Crystal & System & Theory & Remark & Result \\
\hline
Ge(100)-(2×1), with one H on each dimer atom & etch step (*Ge)2(*GeH)Ge• + CH3Cl(g) → (*Ge)2(*GeH)GeCl + CH3(g) (the dangling bond taking Cl from CH3Cl), 1.28 nm² cell & HSE06-D3(BJ)//r2SCAN+rVV10 with a ωB97M-V cluster correction & r2SCAN+rVV10 missed its lab check on barriers; semilocal DFT tends to lower or remove radicals' barriers & activation barrier (from the adsorbed state) 0.86 eV; transition-state energy (relative to the separated reactants) 0.58 eV; reverse barrier (from the adsorbed products) 0.64 eV; overall barrier (largest rise from any state to a later one, desorption included) 0.86 eV \\
F-terminated α-Al$_{2}$O$_{3}$(0001) (15.3 F/nm²) & ligand transfer F* + GaCl3 → Cl* + GaFCl2, which hands Cl to a top Al atom (originally bonded to 3 O and 3 F), 1.37 nm² cell & r2SCAN+rVV10 & this method missed its lab check on barriers; a surface atom is also pulled from its site & activation barrier (from the adsorbed state) 2.10 eV; transition-state energy (relative to the separated reactants) 1.71 eV; reverse barrier (from the adsorbed products) 0.10 eV \\
β-Si3N4(0001) with 6.0 NH2 and 6.0 NH per nm² & reaction N-GaMe2* + N2H4 → N-GaMe(NHNH2)* + CH4 (co-reactant's ligand exchange; following N-H* + GaMe3 → N-GaMe2* + CH4; the grafted Ga is bonded to one N and one NH2 of the surface), 1.50 nm² cell & rev-vdW-DF2//r2SCAN+rVV10 & r2SCAN+rVV10 missed its lab check on barriers & activation barrier (from the adsorbed state) 1.46 eV; transition-state energy (relative to the separated reactants) 0.92 eV; reverse barrier (from an intermediate) 1.97 eV \\
bare hexagonal La2O3(0001) & ligand transfer O* + Hacac → O-H* + acac*, which hands acac to a top La atom (originally bonded to 6 O), 1.20 nm² cell & ωB97M-V//r2SCAN+rVV10 & not checked against measurements & activation barrier (from the adsorbed state) 0.02 eV; transition-state energy (relative to the separated reactants) -1.15 eV; reverse barrier 0.83 eV; overall barrier (largest rise from any state to a later one) 0.02 eV \\
GeSe$_{2}$ in the amorphous state & reaction Se-Se + H2S → Se-SH + H-Se of one molecule with one Se-Se bond, at the bond with the lowest transition state found & r2SCAN on r2SCAN+rVV10 geometries & barely checked against measurements; a learned potential made the glass; probably about 0.2 eV too low, to judge by coupled cluster on molecules; a higher saddle may lie on the way & activation barrier (from the molecule's lowest state beside the bond) 1.19 eV \\
fluorinated (111) surface of cubic bixbyite Y$_{2}$O$_{3}$, 3.1 F atoms/nm² & ligand transfer F* + TiCl4 → Cl* + TiFCl3, which hands Cl to a top Y atom (originally bonded to 3 O and 3 F), 1.94 nm² cell & RPBE//r2SCAN+rVV10 & r2SCAN+rVV10 missed its lab check on barriers; the reagent may bind far more strongly at the surface's O; the saddle covers only part of the step & activation barrier (from the adsorbed state) 0.98 eV \\
a-SiO$_{2}$ with 4.1 F/nm² & etch step (*O)2SiF2 + Cl2(g) → (*O)SiClF2 + *OCl (Cl2 breaking the Si-O back bond; once the site has reacted with 1 HF), at a site where one Si atom starts bonded to F at 1.56, F at 1.57, O at 1.60, O at 1.60 Å, 1.45 nm² cell & RPBE//r2SCAN+rVV10 & r2SCAN+rVV10 missed its lab check on barriers; a lower path may exist; one patch of a glass that a learned potential made; one site of one small amorphous model; the surface is metastable, as it has a lower form & activation barrier (from the adsorbed state) 3.56 eV; transition-state energy (relative to the separated reactants) 3.82 eV; reverse barrier 1.69 eV; overall barrier (largest rise from any state to a later one) 3.82 eV \\
adsorbate-free Al(111) & reaction GeH4 → GeH3* + H* (dissociative adsorption), 1.10 nm² cell & r2SCAN+rVV10 & this method missed its lab check on barriers & activation barrier (from the adsorbed state) 0.67 eV; transition-state energy (relative to the separated reactants) 0.47 eV; reverse barrier 0.57 eV; overall barrier (largest rise from any state to a later one) 0.67 eV \\
dimerized silicon (100)-(2×1) with one Si–H bond per dimer atom & reaction Si-H* + Ge(NMe2)4 → Si-Ge(NMe2)3* + HNMe2 (ligand exchange on a hydrogen-ended surface), 1.18 nm² cell & HSE06-D3(BJ)//r2SCAN+rVV10 & not checked against measurements & activation barrier (from the adsorbed state) 0.86 eV; transition-state energy (relative to the separated reactants) 0.10 eV; reverse barrier (from the adsorbed products) 1.41 eV; overall barrier (largest rise from any state to a later one, desorption included) 0.86 eV \\
amorphous InGaZnO4 & reaction Ga-O + H2O → Ga-OH + H-O of one molecule with one Ga-O bond, at one 1.91 Å bond picked for a low transition state, with the attacked Ga bonded to 5 O, and the leaving O to 2 Ga and 1 In at angles of 104° and 105° to the bond & rev-vdW-DF2 on r2SCAN+rVV10 geometries & barely checked against measurements; a learned potential made the glass; other bonds change too; probably about 0.2 eV too low, to judge by coupled cluster on molecules; the search is unsure in glasses with a metal; includes the molecule's move from another atom, where it may react more easily; a higher saddle may lie on the way & activation barrier (from the molecule's lowest state beside the bond) 0.98 eV \\
AlOF (amorphous) & ligand transfer F* + HI → I* + HF, which hands I to a top Al atom (originally bonded to 4 F and 2 O), 1.39 nm² cell & HSE06-D3(BJ)//r2SCAN+rVV10 & r2SCAN+rVV10 missed its lab check on barriers; a higher saddle may lie on the way; a lower path may exist; one site of one small amorphous model; the barrier may be largely the molecule's release from another site; the starting site has a lower form & activation barrier (from the adsorbed state) 1.03 eV; transition-state energy (relative to the separated reactants) 0.26 eV; reverse barrier (from the adsorbed products) 0.03 eV; overall barrier (largest rise from any state to a later one, desorption included) 1.03 eV \\
clean GaP(110) & etch step XeF2(g) → F (on 1 Ga) + XeF (near the surface, with no covalent bond to it) (XeF2 breaking its Xe-F bond), 1.25 nm² cell & r2SCAN+rVV10 & not checked against measurements; no saddle was found & activation barrier (from the start of the path) 0.00 eV \\
hydroxylated m-HfO$_{2}$($\bar{1}$11) with 2.3 terminal and 2.3 bridging OH groups per nm² & reaction O-H* + VO(OiPr)3 → O-VO(OiPr)2* + iPrOH (first ligand exchange), 1.31 nm² cell & r2SCAN+rVV10 & this method missed its lab check on barriers & activation barrier (from the adsorbed state) 0.46 eV; transition-state energy (relative to the separated reactants) -2.25 eV \\
(110) MgF$_{2}$ & ligand transfer F* + GeCl4 → Cl* + GeFCl3, which hands Cl to a top Mg atom (originally bonded to 5 F), 1.58 nm² cell & ωB97M-V//r2SCAN+rVV10 & r2SCAN+rVV10 missed its lab check on barriers; the products lie above the transition state; the saddle covers only part of the step & activation barrier (from the adsorbed state) 0.51 eV; transition-state energy (relative to the separated reactants) -0.24 eV \\
clean InP(110) & reaction SiH3(NiPr2) → SiH3* + NiPr2* (dissociative adsorption), 1.47 nm² cell & r2SCAN+rVV10 & this method missed its lab check on barriers; a lower path may exist & activation barrier (from the adsorbed state) 1.18 eV; transition-state energy (relative to the separated reactants) 0.31 eV; reverse barrier 0.72 eV; overall barrier (largest rise from any state to a later one) 1.18 eV \\
hydroxyl-covered β-Ga$_{2}$O$_{3}$(010) surface bearing 5.8 terminal and 5.8 bridging OH groups nm⁻² & reaction O-GaEt2* + H2O2 → O-GaEt(OEt)* + H2O (oxidant's insertion; following O-H* + GaEt3 → O-GaEt2* + C2H6; the grafted Ga is bonded to one O and one OH of the surface), 1.37 nm² cell & ωB97M-V//r2SCAN+rVV10 & not checked against measurements; a higher saddle may lie on the way; a lower path may exist; a structure isn't fully relaxed; the barrier may be largely the molecule's release from another site & activation barrier (from the adsorbed state) 2.06 eV; transition-state energy (relative to the separated reactants) 0.94 eV; reverse barrier (from the adsorbed products) 5.89 eV \\
H-saturated diamond(111) with every topmost C atom capped by one H & etch step (*C)3CH + H2O(g) → (*C)2CH(OH) + *CH (H2O breaking the C-C back bond), 0.88 nm² cell & RPBE//r2SCAN+rVV10 & r2SCAN+rVV10 missed its lab check on barriers & activation barrier (from the adsorbed state) 6.62 eV; transition-state energy (relative to the separated reactants) 6.65 eV; reverse barrier 0.65 eV; overall barrier (largest rise from any state to a later one) 6.65 eV \\
β-ZrF4(-111) & ligand transfer F* + HCOOH → HCOO* + HF, which hands HCOO to a top Zr atom (originally bonded to 6 F), 1.80 nm² cell & HSE06-D3(BJ)//r2SCAN+rVV10 & r2SCAN+rVV10 missed its lab check on barriers; the barrier may be largely the molecule's release from another site; the saddle may be that of another motion & activation barrier (from the adsorbed state) 1.48 eV; transition-state energy (relative to the separated reactants) 0.34 eV; reverse barrier (from the adsorbed products) -0.01 eV \\
InF3(01-12) & ligand transfer F* + Ga(NMe2)3 → NMe2* + GaF(NMe2)2, which hands NMe2 to a top In atom (originally bonded to 6 F), 1.17 nm² cell & r2SCAN+rVV10 & this method missed its lab check on barriers; a higher saddle may lie on the way; a lower path may exist; the saddle may be that of another motion & activation barrier (from the adsorbed state) 1.65 eV; transition-state energy (relative to the separated reactants) -1.40 eV \\
AlN(10-10), with one OH on each top Al and one H on each top N & etch step *Al + *OH + HF(g) + HF(g) → *Al-F + HF(g) + H2O(g) (HF turning OH into H2O, with a second HF as the proton's relay), 0.93 nm² cell & HSE06-D3(BJ)//r2SCAN+rVV10 & not checked against measurements; the surface is metastable, as it has a lower form & activation barrier (from the adsorbed state) 0.46 eV; transition-state energy (relative to the separated reactants) -1.00 eV; reverse barrier (from the adsorbed products) 0.25 eV; overall barrier (largest rise from any state to a later one, desorption included) 1.08 eV \\
(100) LiF & ligand transfer F* + Htfac → tfac* + HF (tfac = trifluoroacetylacetonate), which hands tfac to a top Li atom (originally bonded to 5 F), 1.18 nm² cell & HSE06-D3(BJ)//r2SCAN+rVV10 & r2SCAN+rVV10 missed its lab check on barriers; a higher saddle may lie on the way; a lower path may exist; the barrier may be largely the molecule's release from another site; the saddle may be that of another motion & activation barrier (from the adsorbed state) 1.92 eV; transition-state energy (relative to the separated reactants) 1.14 eV; reverse barrier (from the adsorbed products) 0.19 eV \\
bare Ni(100) & etch step CF4(g) → CF3 (on 3 Ni) + F (on 2 Ni) (CF4 breaking its C-F bond), 0.96 nm² cell & rev-vdW-DF2//r2SCAN+rVV10 & not checked against measurements & activation barrier (from the adsorbed state) 1.47 eV; transition-state energy (relative to the separated reactants) 1.34 eV; reverse barrier 1.90 eV; overall barrier (largest rise from any state to a later one) 1.47 eV \\
SnF4(001) & ligand transfer F* + AlCl(CH3)2 → CH3* + AlFCl(CH3), which hands CH3 to a top Sn atom (originally bonded to 6 F), 1.65 nm² cell & rev-vdW-DF2//r2SCAN+rVV10 & r2SCAN+rVV10 missed its lab check on barriers; a higher saddle may lie on the way; the barrier may be largely the molecule's release from another site & activation barrier (from the adsorbed state) 0.59 eV; transition-state energy (relative to the separated reactants) -0.12 eV; reverse barrier (from the adsorbed products) 2.70 eV; overall barrier (largest rise from any state to a later one, desorption included) 0.91 eV \\
amorphous SiC:H with a hydrogen content of 42 at.% (simulation cell Si$_{40}$C$_{44}$H$_{60}$) & reaction Si-C + CH3OH → Si-OCH3 + H-C of one molecule with one Si-C bond, at the bond with the lowest transition state found & rev-vdW-DF2 on r2SCAN+rVV10 geometries & barely checked against measurements; the glass is a bond-switching model; probably about 0.2 eV too low, to judge by coupled cluster on molecules; the attacked bond doesn't fully break & activation barrier (from the molecule's lowest state beside the bond) 1.22 eV \\